According to r2SCAN, the (10-10) surface of ZrPd4Al3 (space group R-3m) (6.3 Å film) has a density of states within about 0.2 eV of the Fermi level of 0.514 states/eV per atom.
According to HSE06, Ba substituting for K (next to 3 Bi and 6 K) in RbK2Bi (space group P-6m2) (1 in 12) (remark: doubtful: it includes the strain energy of another functional's geometry) has a substitution energy of -0.4 eV.
According to r2SCAN+rVV10, the (100) facet of tetragonal RuTi₂B₂ (space group P4/mbm, #127) (film 5.8 angstroms in thickness) has a density of states within about 0.2 eV of the Fermi level of 0.717 states/eV per atom.
At the PET-OMAD-S (machine-learned potential) level, tetragonal Sc₄AsS₃ (space group I4/mmm, #139) (remark: without LO-TO splitting) shows a top optical phonon of 324 cm⁻¹.
At the PBEsol level, triclinic Al₂ZnAu₈ (space group P1̄, #2) shows an energy of formation of -0.2 eV per atom.
At the PBEsol+DMFT level, the (101) facet of tetragonal WV₈ (space group I4/mmm, #139) (film 5.7 angstroms in thickness) shows a largest lasting moment of a d shell in the paramagnet of 0.637 μB, a largest instantaneous moment of a d shell of 2.109 μB and a mass enhancement of the quasiparticles of 1.427.
At the PBEsol level, the (100) facet of tetragonal CoLaGeN (space group P4/nmm, #129) (film 3.8 angstroms in thickness) shows a density of states within about 0.2 eV of the Fermi level of 0.605 states/eV per atom, a spin polarisation near the Fermi level of -40.89 % and a largest spin moment on one atom of 0.892 μB.
At the r2SCAN+D3(BJ)-ATM level, tetragonal ZnAgY₄ (space group P4/mmm, #123) shows a density of states within about 0.2 eV of the Fermi level of 1.309 states/eV per atom.
According to PBEsol, MnFe2Si (space group Fm-3m) has a net moment of 0.8 μB per atom. When it is measured, the saturation moment per atom is 0.44 μB (L2_1).
According to PBEsol+DMFT, the neutral Ag vacancy in orthorhombic CuAgSbS₄ (space group Imma, #74) (simulation box of 28 atoms) has a largest lasting moment of a d shell in the paramagnet of 0.076 μB and a largest instantaneous moment of a d shell of 0.553 μB.
At the r2SCAN+D3(BJ) level, a two-dimensional structure of monoclinic MoTiSe₄ (space group Cm, #8) (thickness of 3 layers) shows a density of states within about 0.2 eV of the Fermi level of 0.522 states/eV per atom.
According to PBEsol, monoclinic PdNi₃Y₄Si₂ (space group Cm, #8) has an energy of formation of -0.7 eV per atom.
At the PET-OMat-S (machine-learned potential) level, monoclinic Ge₆Si₅C (space group Cm, #8) shows a bulk modulus of 78 GPa.
At the HSE06 level, the neutral La vacancy (site 2 of 5) in tetragonal SnInLa₁₄ (space group P4/mmm, #123) (32-atom supercell, referenced to the pure elements) (remark: doubtful: it includes the strain energy of another functional's geometry) shows a defect formation energy of 1.4 eV.
According to MS1, a neutral Zr-on-V antisite in Zr2VNi3 (space group R-3m) (24-atom cell) has a density of states within about 0.4 eV of the Fermi level of 1.129 states/eV per atom.
At the PBEsol level, a Li atom occupying a Zn lattice site in rhombohedral ZnCa (space group R3̄m, #166) (1-in-14 replacement) shows a density of states within about 0.4 eV of the Fermi level of 0.774 states/eV per atom.